Calculated properties

According to r²SCAN-L, CaMg4Ag2 (space group P42/mnm) has a density of electronic states g(E) within roughly 0.4 eV on either side of the Fermi level of 0.422 states/eV per atom.